First-principles data

r2SCAN+rVV10 shifted to the HSE06 gap predicts that C8H12CdCl2N6O6 (P-1) has a n (λ = 589 nm, E at 31° to a) of 1.58, a RI at 589 nm (vibration direction 30° from b) of 1.78 and an index of refraction at 589 nm for light polarized 32° from the c-axis of 1.92.
r2SCAN+rVV10 shifted to the HSE06 gap predicts that Ba3As2S8 (P2_1/c) has a n (λ = 589 nm, E at 29° to a) of 2.36, a RI at 589 nm (along b) of 2.43 and an index of refraction at 589 nm for light polarized 29° from the c-axis of 2.44.
r2SCAN+rVV10 shifted to the HSE06 gap gives C8H18Cl6N10P6 (P-1) a RI at 589 nm (vibration direction 26° from b) of 1.74, an index of refraction at 589 nm for light polarized 53° from the c-axis of 1.76 and a n (λ = 589 nm, E at 43° to a) of 1.76.
r2SCAN shifted to the HSE06 gap + spin-orbit coupling gives C12H10O12Pb3 (C2/c) a n (λ = 589 nm, E at 17° to a) of 1.85, an index of refraction at 589 nm for light polarized 20° from the c-axis of 1.89 and a RI at 589 nm (along b) of 1.91.